Q: What does r²SCAN on HSE06 geometries give for a defect pair of substitutional S and substitutional Si in cubic C [Fd-3m] (charge -1, spin 1/2, about Cs symmetry, nucleus: C with 3 C at 1.45 to 1.53 Å and 1 S at 1.72 Å, 2.98 Å from the atom with the most spin, mean of 2 alike)?
A: The N↑ − N↓ in the atom's Voronoi cell is 0.021 electrons.